Simulation summary

According to r2SCAN meta-GGA, FeMgY4 [C2/m] has an energy of formation of 0.06 eV per atom.
At the r2SCAN+rVV10 level, Rb3CeTh2Se6 [C2/m] shows an energy of formation of -1.84 eV per atom.
At the r2SCAN+rVV10 level, ZrTl2CsBr8 [P2/m] shows an energy of formation of -1.36 eV per atom.
According to r2SCAN meta-GGA, FeSiP6 [C2/m] has an energy of formation of -0.23 eV per atom.
According to r2SCAN meta-GGA, CsK2AlF6 [P21/c] has an energy of formation of -3.40 eV per atom.
According to r2SCAN+rVV10, C16H18N2 [P-1] has an energy of formation of -0.03 eV per atom.
At the r2SCAN meta-GGA level, Rb3HoAs2O8 [P-3m1] shows an energy of formation of -2.22 eV per atom.
At the r2SCAN meta-GGA level, Au2PdGe4 [P2/m] shows an energy of formation of 0.01 eV per atom.